Formula  Symmetry  System  Theory  Remark  A_iso(¹¹⁵In) [MHz]  Anisotropic ¹¹⁵In hyperfine interaction constant b (A∥ = a + 2b) [MHz]
InGaZnO4  P2/m  F on O's site next to interstitial F, Ga and Zn ordered in rows, charge +2, spin 1, on the O site with 2 Ga and 2 Zn at a mean 1.99 Å, about C1 symmetry, nucleus: In with 6 O at 2.15 to 2.24 Å, 3.08 Å from the atom with the most spin  PBEsol on HSE06 geometries  the defect's images may have set the spin's place; the isotropic part lacks core polarization  -10.5  -0.15
bixbyite In2O3  Ia-3  Ga on In's site next to a vacancy of In, charge 0, spin 1/2, on the In site with 6 O at a mean 2.19 Å and the In site with 6 O at a mean 2.19 Å, about C1 symmetry, nucleus: In with 6 O at 2.10 to 2.47 Å, 3.33 Å from the atom with the most spin  DD-PBE0 on HSE06 geometries  the isotropic part lacks core polarization  -30.0  0.72